LDA predicts that Cd2MgIr4Si (Amm2) (remark: doubtful: it includes the strain energy of another functional's geometry) has an Ir4Cd3Si–Ir4Mg3Si mixing energy (I4/mmm endmembers as reference) of -13.08 meV per atom.